Simulation summary

formula  space group  theory  compression modulus [GPa]
orthorhombic ScZr3Si5Sb  Cmcm  r²SCAN  123
orthorhombic SbB3O6  P212121  r2SCAN+rVV10  17
SrGe2  P-3m1  r2SCAN+rVV10  54
tetragonal beryllium chromate  I-4  r2SCAN+rVV10  15
C-type AlP3O9  Cc  r²SCAN  70
tetragonal ScHf4C4N  I4/mmm  r²SCAN  238
tetragonal YRh2P2  I4/mmm  r²SCAN  179
triclinic Co5Ta2Si2O14  P-1  r2SCAN+U+rVV10  83
orthorhombic Mg2ZrSn2Se8  P212121  r²SCAN  44
AuTaO4  P2/c  r²SCAN  154
hexagonal BaAg2Al3  P6/mmm  r²SCAN  68
Zn24S23  Pm  LDA  81
tetragonal ZrNb2Bi  P4/nmm  r²SCAN  60
orthorhombic Ac3Cu4Si4  Pmmn  r²SCAN  64
ScAlSe3  Pnma  r²SCAN  33
orthorhombic LaPd  Cmcm  r²SCAN  70